Calculated properties

ErS (Fm-3m) by GGA-PBEsol => fully quasi-harmonic average linear thermal expansivity at 300 K using the PBEsol functional 11.5 ppm/K, PBEsol thermal expansion mode cancellation ratio −α_neg/α_pos at 300 K 0.0 %
LiLa3Bi5 (No. 193) by GGA-PBEsol => fully quasi-harmonic average linear thermal expansivity at 300 K using the PBEsol functional 22.4 ppm/K, PBEsol thermal expansion mode cancellation ratio −α_neg/α_pos at 300 K 0.0 %
TbRhIn (No. 189) by GGA-PBEsol => fully quasi-harmonic average linear thermal expansivity at 300 K using the PBEsol functional 11.0 ppm/K, fraction of the positive expansion contribution compensated by NTE modes (mode Grüneisen parameter γi < 0) at 300 K, calculated with PBEsol 11 %
Y2CuAg2 (No. 139) by GGA-PBEsol => fully quasi-harmonic average linear thermal expansivity at 300 K using the PBEsol functional 15.6 ppm/K, PBEsol thermal expansion mode cancellation ratio −α_neg/α_pos at 300 K 3 %, mismatch of mean αL(300 K) with 21 × 10⁻⁶ K⁻¹ (DFT-PBEsol) 6.7 ppm/K
CeRuC2 (No. 63) by PBEsol, fully quasi-harmonic => fully quasi-harmonic average linear thermal expansivity at 300 K using the PBEsol functional 6.5 ppm/K
Heusler ErAg2In by GGA-PBEsol => fully quasi-harmonic average linear thermal expansivity at 300 K using the PBEsol functional 18.4 ppm/K, PBEsol thermal expansion mode cancellation ratio −α_neg/α_pos at 300 K 0.0 %
CaB2C4 (Amm2) by GGA-PBEsol => fully quasi-harmonic average linear thermal expansivity at 300 K using the PBEsol functional 4.4 ppm/K, PBEsol thermal expansion mode cancellation ratio −α_neg/α_pos at 300 K 0.0 %, thermal pressure coefficient (∂P/∂T)_V over 300–1000 K (PBEsol) 2.01 MPa/K
SrCaPb (No. 62) by GGA-PBEsol => fully quasi-harmonic average linear thermal expansivity at 300 K using the PBEsol functional 18.8 ppm/K, fraction of the positive expansion contribution compensated by NTE modes (mode Grüneisen parameter γi < 0) at 300 K, calculated with PBEsol 1 %